Computed values

LaSi$_{2}$N$_{3}$ in Pnma (non-spin-polarized) was studied in DFT-r2SCAN, where its E$_{form}$ equals -1.36 eV atom⁻¹.
Within PBE0, La$_{2}$NiMnO$_{6}$ in P$\bar{1}$ is found to have an E$_{form}$ of -2.63 eV atom⁻¹.
chalcopyrite MgSiAs$_{2}$ in I$\bar{4}$2d was studied in DFT-r2SCAN, where its E$_{form}$ equals -0.42 eV atom⁻¹.
Within DFT-r2SCAN, SrAgAl in P-6m2 is found to have an E$_{form}$ of -0.24 eV atom⁻¹.
Within DFT-r2SCAN, CoIn$_{2}$ in Fddd is found to have an E$_{form}$ of 0.04 eV atom⁻¹.
Within DFT-r2SCAN, Ni9Ge in P4/m is found to have an E$_{form}$ of -0.06 eV atom⁻¹.
Y$_{4}$AgGa$_{3}$ in Imma was studied in DFT-r2SCAN, where its E$_{form}$ equals -0.64 eV atom⁻¹.
Ti7Ni4SiB12 in Pmmm was studied in DFT-r2SCAN, where its E$_{form}$ equals -0.91 eV atom⁻¹.
Ta$_{2}$O$_{3}$ in P4/m was studied in DFT-r2SCAN, where its E$_{form}$ equals -2.53 eV atom⁻¹.
Within DFT-r2SCAN, Ca2GaSnN3 in P21/c is found to have an E$_{form}$ of -0.67 eV atom⁻¹.
Within DFT-r2SCAN, Ga$_{5}$RuO$_{4}$ in P$\bar{1}$ is found to have an E$_{form}$ of -1.42 eV atom⁻¹.
BaIn$_{2}$Bi$_{2}$ in R$\bar{3}$m was studied in r²SCAN+rVV10, where its E$_{form}$ equals -0.53 eV atom⁻¹.